Computed values

Within r²SCAN+rVV10, the ligand transfer F* + CH3COCl → Cl* + CH3COF, which hands Cl to a top Al atom (originally bonded to 3 O and 3 F) on fluorinated (0001)-oriented alpha-phase Al₂O₃, fluorine areal density 15.3×10¹⁴ cm⁻² (1.37 nm² cell) (remark: this method missed its lab check on barriers; a higher saddle may lie on the way; a surface atom is also pulled from its site; the product has a lower form; the products lie above the transition state; the saddle covers only part of the step) is found to have an effective activation energy Ea,eff (largest uphill climb from any state to a later one, desorption included) of 2.99 eV.
Within r²SCAN+rVV10, the etch step (*O)3SiCl + HF(g) + NH3(g) → (*O)2SiClF + *OH + NH3(g) (HF breaking the Si-O back bond, with NH3 as the proton's relay) on α-cristobalite SiO2(101) with 4.9 Cl per nm² (1.63 nm² cell) (remark: this method missed its lab check on barriers; a better way to the gas may need less) is found to have a largest forward energy span between any two states of the reaction profile, including desorption of 1.15 eV.
Within rev-vdW-DF2//r²SCAN+rVV10, the etch step *In + *OH + HF(g) + HF(g) → *In-F + HF(g) + H2O(g) (HF turning OH into H2O, with a second HF as the proton's relay) on hydroxylated bixbyite In₂O₃(111) with 3.4 bridging OH per nm² (1.78 nm² cell) (remark: not checked against measurements; a barrierless path may exist; a higher saddle may lie on the way; includes a rearrangement after desorption; the saddle covers only a later part of the step; the saddle may be that of another motion) is found to have a largest forward energy span between any two states of the reaction profile, including desorption of 1.70 eV.
Within rev-vdW-DF2, outward diffusion of H on Si-terminated TiSi₂ (C49) (021) (axes a < c < b, the most weakly bound atom of an adsorbed layer of 9.8 H atoms/nm² (8 per cell), with the others left on the surface, from its most stable site 2.37 to 4.73 Å deep to that up to 2.37 Å deep) (remark: not checked against measurements; the real surface would probably be partly covered by its own adatoms; metastable, as a structure with another adatom moved lies lower; a lower minimum on the inner side makes the barrier from there higher; the saddle leads to a state with another adatom moved) is found to have an overall ΔE‡ (no ZPE correction) of 0.05 eV, a ΔZPE‡ of -0.05 eV and a frequency prefactor evaluated at 300 °C of 1.1e+13 s⁻¹.
inward O transport at the δ-Ni₂Si(100) surface terminated by Ni (axes b < a < c, the most weakly bound atom of an adsorbed layer of 9.6 O atoms/nm² (5 per cell), with the others left on the surface, from its most stable site on the surface to that up to 2.15 Å deep) was studied in rev-vdW-DF2 (remark: not checked against measurements; metastable, as a structure with another adatom moved lies lower; magnetic, but relaxed without spin; the highest saddle may be that of a move along the surface; the saddle leads to a state with another adatom moved), where its overall ΔE‡ (no ZPE correction) equals 0.62 eV and its ΔZPE‡ equals -0.03 eV.
Within r²SCAN+rVV10, the ligand transfer F* + BBr3 → Br* + BFBr2, which hands Br to a top Zr atom (originally bonded to 5 F and 3 O) on fluorine-terminated m-ZrO₂(1̄11) with a F surface density of 18.0 nm⁻² (1.33 nm² cell) (remark: this method missed its lab check on barriers; a higher saddle may lie on the way; includes a rearrangement after desorption; the starting site has a lower form; the surface is metastable, as it has a lower form) is found to have an effective activation energy Ea,eff (largest uphill climb from any state to a later one, desorption included) of 0.42 eV.
Within BEEF-vdW on rescaled rev-vdW-DF2 geometries, fluorine ingress at the (111) face of rhodium (the most weakly bound atom of an adsorbed layer of 5.3 F atoms/nm² (3 per cell), with the others left on the surface, from its most stable site on the surface to that 2.15 to 4.3 Å deep) (remark: not checked against measurements; a lower route may have been missed) is found to have an overall ΔE‡ (no ZPE correction) of 5.31 eV.
Within HSE06-D3(BJ)//r²SCAN+rVV10, the ligand transfer F* + Sn(acac)2 → acac* + SnF(acac), which hands acac to a top Sc atom (originally bonded to 5 F) on fivefold site of ScF₃(100) (1.62 nm² cell) (remark: r2SCAN+rVV10 missed its lab check on barriers; a higher saddle may lie on the way; a lower path may exist; the product has a lower form; the saddle covers only a later part of the step) is found to have an effective activation energy Ea,eff (largest uphill climb from any state to a later one, desorption included) of 2.15 eV.
The ligand transfer F* + Al(C2H5)3 → C2H5* + AlF(C2H5)2, which hands C2H5 to a top Hf atom (originally bonded to 5 F and 1 O) on amorphous HfO₂ film surface carrying 6.7 fluorine atoms per nm² (1.19 nm² cell) was studied in ωB97M-V//r²SCAN+rVV10 (remark: r2SCAN+rVV10 missed its lab check on barriers; a higher saddle may lie on the way; a lower path may exist; a more strongly bound state lies off this path; one patch of a glass that a learned potential made; the barrier may be largely the molecule's release from another site; the surface is metastable, as it has a lower form), where its effective activation energy Ea,eff (largest uphill climb from any state to a later one, desorption included) equals 1.96 eV.
Within RPBE//r²SCAN+rVV10, the etch step (*Ge)3GeH + F(g) → (*Ge)3Ge• + HF(g) (F• taking H) on Ge(111), with one H on each top Ge atom (1.25 nm² cell) (remark: r2SCAN+rVV10 missed its lab check on barriers; a lower path may exist; a state is metallic, and so sensitive to the k-mesh; no saddle was found; semilocal DFT tends to lower or remove radicals' barriers) is found to have a largest forward energy span between any two states of the reaction profile, including desorption of 0.13 eV.
The etch step *Ga + *OH + HCl(g) + H2O(g) → *Ga-Cl + H2O(g) + H2O(g) (HCl turning OH into H2O, with H2O as the proton's relay) on (0001)-oriented GaN whose top Ga sites are 75% OH-covered and otherwise H₂O-covered (1.05 nm² cell) was studied in rev-vdW-DF2//r²SCAN+rVV10 (remark: not checked against measurements; a barrierless path may exist; a higher saddle may lie on the way; the polar slab has an unscreened field; the saddle may be that of another motion; the surface is metastable, as it has a lower form), where its effective activation energy Ea,eff (largest uphill climb from any state to a later one, desorption included) equals 0.97 eV.
Within r²SCAN+rVV10 on rescaled rev-vdW-DF2 geometries, inward diffusion of C at the Al/Ru-terminated RuAl(110) surface (1.3 C atoms/nm², from its most stable site on the surface to that up to 2.15 Å deep) (remark: not checked against measurements; the slab may have a lower magnetic state) is found to have an overall ΔE‡ (no ZPE correction) of 1.37 eV.
Within RPBE//r²SCAN+rVV10, the ligand transfer F* + Ti(NMe2)4 → NMe2* + TiF(NMe2)3, which hands NMe2 to a top Li atom (originally bonded to 5 F) on LiF surface with (100) orientation (1.18 nm² cell) (remark: r2SCAN+rVV10 missed its lab check on barriers; a higher saddle may lie on the way; a lower path may exist; the saddle may be that of another motion) is found to have an effective activation energy Ea,eff (largest uphill climb from any state to a later one, desorption included) of 3.33 eV.
Within r²SCAN+rVV10 on rescaled rev-vdW-DF2 geometries, inward diffusion of O at the TiN(100) surface (1.4 O atoms/nm², from its most stable site on the surface to that up to 2.15 Å deep) (remark: not checked against measurements) is found to have an overall ΔE‡ (no ZPE correction) of 3.58 eV.